First-principles data

2-atom Re nucleus on a Cu(100) substrate, lowest flat-lying form / r2SCAN+rVV10 / d_min(Re-Re) in the cluster: 2.21 angstrom / shortest distance to a surface Cu atom: 2.50 angstrom / total Bader charge of the cluster: 0.10 e / net Hirshfeld spin moment of the cluster: 0.0 μB / energy to detach the cluster from the support with its shape held frozen (positive if bound): 6.78 eV